Computed values

formula & symmetry & case & functional & remark & low-frequency dielectric constant & experiment \\
\hline
NaLiNb2S6 & R3 & - & PBE & doubtful & 48.2 & - \\
NaLiCl$_2$ & No. 166 & - & PBE & - & 11.8 & - \\
HfTiS2Se2 & C2 & on the lattice of HfSnS2Se2 & PBEsol & - & 9.3 & - \\
K$_4$ZnP$_2$ & No. 166 & +1% equibiaxial strain in (0001) & PBEsol & doubtful & 8.7 & - \\
SrCu2O2 & I41/amd & -0.8% biaxial strain in the (001) plane & PBE & - & 14.7 & - \\
β-trisilicon tetranitride & No. 176 & relaxed from P63 & PBE & - & 8.2 & static permittivity = 7.9 (β, ceramic, 298 K) \\
ScInYN$_3$ & No. 164 & - & PBE & doubtful & 58.0 & - \\
Sc$_2$InGaO$_6$ & No. 146 & - & r2SCAN & - & 16.4 & - \\